Simulation summary

[LAK on r²SCAN geometries] a-InGaZnO4 at a low density of 4.75 g/cm³, Zn atom (neighbours O at 1.85 and 1.96 Å; H at 1.55 Å; nearest metal In at 3.24 Å; 1.55 Å from the defect) at interstitial H (charge -1; as H on metal; nearest metals Zn at 1.6 Å, In at 2.5 Å, Zn at 2.7 Å, Zn at 3.0 Å and In at 3.1 Å) (remark: such values missed their lab check; a learned potential made the glass; usually not the lowest form at this charge; includes a lasting rearrangement of the glass): ⁶⁷Zn NQCC (C_Q) = 53.6 MHz, quadrupolar asymmetry = 0.61